Computed values

F6RbZn2 [No. 162] was studied in HSE06, where its largest absolute integrated magnetization in any F atomic sphere equals 0.20 Bohr magnetons and its largest absolute integrated magnetization in any Zn atomic sphere equals 0.14 Bohr magnetons.